Simulation summary

When a neutral Al antisite on the Sb site (site 6 of 6) in Al5GaSb6 in Pm (24-atom cell, from the pure elements) is calculated with DFT-PBEsol (remark: doubtful), the formation energy is 2.26 eV. We ran DFT-PBEsol on the neutral Te self-interstitial in Hg2CdSeTe2 in P3m1 (24-atom cell, from the pure elements) and found that its formation energy is 1.22 eV. When a neutral S vacancy (site 2 of 2) in 3R-MoS2 in R3m (under +1.5% of biaxial strain in the (0001) plane, 36-atom cell, Mo-rich) is calculated with PW91 (remark: doubtful: it includes the strain energy of another functional's geometry), the formation energy is 1.30 eV. We ran PET-OMat-S+D3(BJ) (machine-learned potential) on a neutral I vacancy in BiSI in Pnma (24-atom cell, from the pure elements) (remark: doubtful: it relaxed to a cell whose proportions differ from the given one's by over 8%) and found that its formation energy is 2.18 eV. When a neutral Zr vacancy defect in ZrHfN2 in P-6m2 (36-atom cell, from the pure elements) is calculated with DFT-PBEsol (remark: doubtful: it includes the strain energy of another functional's geometry), the formation energy is 4.61 eV. We ran DFT (r2SCAN) on a neutral Li vacancy defect in rhombohedral lithium niobate in R3c (40-atom cell, from the pure elements) (remark: doubtful: it includes the strain energy of another functional's geometry) and found that its formation energy is 5.68 eV. We ran DFT (r2SCAN) on a neutral Ru antisite on the Si site in Ru4Ge3Si in R3 (32-atom cell, from the pure elements) and found that its formation energy is 2.86 eV. We ran DFT-PBEsol on a neutral Nb vacancy in TaNbC2 in P4/mmm (32-atom cell, from the pure elements) (remark: doubtful) and found that its formation energy is 4.65 eV.